First-principles data

PBEsol predicts that a neutral He interstitial in Sc6ReO12 (space group R-3) (38-atom cell, from the pure elements) has a defect formation energy of 1.24 eV.
MACE-MPA-0 (machine-learned potential) gives a neutral native La interstitial in SrLa$_2$Bi$_9$ (space group P4/mmm, #123) (24-atom cell, from the pure elements) a defect formation energy of 1.18 eV.
r²SCAN gives a neutral Au vacancy (site 4 of 7) in PdAu14In (space group Amm2) (32-atom cell, from the pure elements) a defect formation energy of 0.31 eV.
r2SCAN+SOC gives a neutral Ru-site vacancy (5-fold site) in LaRu$_2$Sb$_2$ (space group P4/nmm, #129) (30-atom cell, from the pure elements) (remark: doubtful: it includes the strain energy of another functional's geometry) a defect formation energy of 0.12 eV.